Calculated properties

crystal, system, functional, remark, "Ru–O distance in the transition state, breaking bond [angstrom]", "transition-state imaginary-mode wavenumber with immobile slab atoms, sign dropped [cm-1]", net atomic Bader charges summed over the adsorbate in the transition state [e], E_ZPE(TS) − E_ZPE(IS) [eV]
reaction Ru(chd)(CO)3* → Ru(chd)(CO)2* + CO* on Ru(10-15) precovered with 5.9 O per nm², "1.69 nm² cell, chd: 1,3-cyclohexadiene", rev-vdW-DF2, "the layer rearranges into a higher form than its reference, and a lower one may exist; the search may have missed a lower arrangement of the layer", 2.87, 88, -0.60, -0.01